DFT results

Crystal; Space group; Case; Theory; Remark; Highest Γ-point phonon frequency [cm⁻¹]
gamma-titanium monoaluminide; -; +2% [100] uniaxial strain; MACE-MPA-0 (machine-learned potential); without LO-TO splitting; 278
HgCd4S5; Imm2; -; LDA; without LO-TO splitting; 300